compound	symmetry	method	result
Rh₈Al	I4/mmm	DFT (r2SCAN)	shear elastic modulus 123 GPa; E-modulus 320 GPa; Poisson's ratio ν 0.29; density ρ 11.4 g/cc; incompressibility K 259 GPa; universal elastic anisotropy index 0.43
KSrCdBr₅	C2/c	r²SCAN+rVV10	K 3p PDOS per atom integrated over occupied states 6.0; DOS-weighted average of E − E_VBM over occupied K 3p states -11.92 eV; Cd 4d PDOS per atom integrated over occupied states 10; DOS-weighted average of E − E_VBM over occupied Cd 4d states -6.97 eV; Br 4p PDOS per atom integrated over occupied states 5.7; DOS-weighted average of E − E_VBM over occupied Br 4p states -1.04 eV
KCuPO4	Cmce	r²SCAN+U	Vzz(K) -1.39 ×10²¹ V/m²; asymmetry parameter of the electric field gradient at K 0.11; absolute value of the nuclear quadrupole coupling constant of potassium 2.02 MHz; highest K NQR frequency 1.01 MHz; Vzz(Cu) -8.31 ×10²¹ V/m²; asymmetry parameter of the electric field gradient at Cu 0.39
FrK2Ag3Sb2	R-3m	r²SCAN+rVV10	average net Bader charge per Fr atom 0.70 e; average net Bader charge per K atom 0.77 e; average net Bader charge per Ag atom -0.23 e; average net Bader charge per Sb atom -0.78 e